Q: What does N12 give for P substituting for S (site 1 of 2) in In8TeS2Se5 [P3m1] (1 in 6) (remark: doubtful: it includes the strain energy of another functional's geometry)?
A: The energy of substitution is 1.57 eV.

Q: What does HSE06 give for a zinc substitutional on gallium in monoclinic BGaRu2 [#11] (1/8 substitution)?
A: The energy of substitution is 0.49 eV.

Task: estimate the SevenNet-0 (machine-learned potential) result for V6AsP [Pm-3].
Answer: volume per atom 13.1 A^3/atom

Q: What does HSEsol give for the (100) tetragonal Ac2H4S2Sr surface [#139] (8.3 Å thick film)?
A: The calculated band gap is 2.37 eV.

Task: estimate the r²SCAN result for a bismuth substitutional on copper (site 2 of 2) in tetragonal Cu3SbSe4 [#121] (1/24 substitution).
Answer: unit-cell parameter a 5.716 Å, lattice parameter c 11.37 Å, ⟨dNN⟩ (dopant site, 4-fold coordination) 2.831 Å and relative change in mean atomic volume 2.545 %

Task: estimate the HISS result for the (010) orthorhombic PPdSc surface [#62] (7.6 Å thick film).
Answer: electron affinity 3.59 eV

Task: estimate the r²SCAN result for YZr11 [P6/mmm].
Answer: density of states N(E) averaged over approximately EF ± 0.4 eV 1.164 states/eV per atom

Task: estimate the revTPSS result for rhombohedral Ge5Si [#155].
Answer: calculated highest occupied to lowest unoccupied eigenvalue gap 0.074 eV

Task: estimate the r²SCAN result for a hafnium substitutional on zirconium in hexagonal Ge2Ni3Zr [#194] (1/6 substitution).
Answer: density of states N(E) averaged over approximately EF ± 0.4 eV 0.596 states/eV per atom

Q: What does SCAN give for orthorhombic ordered Mo1.5W1.5Al4 [#38]?
A: The density of states N(E) averaged over approximately EF ± 0.4 eV is 0.617 states/eV per atom.

Task: estimate the r²SCAN result for a tin substitutional on arsenic in orthorhombic AsCdNa [#62] (doped with 6.25% tin) (remark: doubtful: the k-mesh, or the interpolation on it, may be too coarse).
Answer: unit-cell parameter a 7.573 Å, lattice constant b 4.464 Å and lattice parameter c 8.124 Å

Task: estimate the LDA result for ZrRuCoAl [Imm2].
Answer: density of states N(E) averaged over approximately EF ± 0.4 eV 0.323 states/eV per atom